First-principles data

PET-OMAD-S (machine-learned potential) predicts that tetragonal Ge9Si in I-4m2, No. 119 ([100]–[001] shear strain: +1.5%) has a lowest optical phonon frequency at Γ (imaginary shown as negative) of 60.09 cm^-1. DFT (PBE) gives trigonal YGaAl2N4 in P3m1, No. 156 (-3% strain along [0001], no Poisson relaxation) a lowest optical phonon frequency at Γ (imaginary shown as negative) of 71.53 cm^-1, an average electronic part of the relative permittivity of 5.890, a long-wavelength index of refraction (isotropic average) of 2.427 and a birefringence Δn (n_e − n_o) of -0.100. PET-OMat-S (machine-learned potential) gives tetragonal SnSi4C5 in I-4, No. 82 a lowest optical phonon frequency at Γ (imaginary shown as negative) of 222.9 cm^-1. DFT (PBE) predicts that tetragonal PbGeC2 in P-4m2, No. 115 (-2% strain applied along the [110] axis) has a lowest optical phonon frequency at Γ (imaginary shown as negative) of 126.1 cm^-1. GFN1-xTB (tight binding) gives a freestanding sheet of Mo2SeS3 (in-plane ε_xx = ε_yy = +0.8%) a lowest optical phonon frequency at Γ (imaginary shown as negative) of 104.7 cm^-1. PET-MAD-S 1.6+D3(BJ) (machine-learned potential) gives cubic CsCaCl3 a lowest optical phonon frequency at Γ (imaginary shown as negative) of 54.53 cm^-1. PET-MAD-S 1.6 (machine-learned potential) predicts that PbHgSSe in P3m1 has a lowest optical phonon frequency at Γ (imaginary shown as negative) of 14.83 cm^-1. DFT (PBE) predicts that trigonal Ti3CN2 in P-3m1, No. 164 (biaxially strained by +0.5% in the (0001) plane) has a lowest optical phonon frequency at Γ (imaginary shown as negative) of 164.0 cm^-1. PET-OMat-S (machine-learned potential) predicts that monoclinic HfNb3O8 in Cm, No. 8 has a lowest optical phonon frequency at Γ (imaginary shown as negative) of 78.06 cm^-1. PET-OMat-S (machine-learned potential) gives tetragonal Ag3Cu3N2 in P-4m2, No. 115 a lowest optical phonon frequency at Γ (imaginary shown as negative) of 23.42 cm^-1. DFT (PBE) predicts that orthorhombic PbZrO3 in Amm2, No. 38 has a lowest optical phonon frequency at Γ (imaginary shown as negative) of -66.74 cm^-1. DFT (PBEsol) gives orthorhombic Al4PSb3 in Pmm2, No. 25 a lowest optical phonon frequency at Γ (imaginary shown as negative) of 56.20 cm^-1.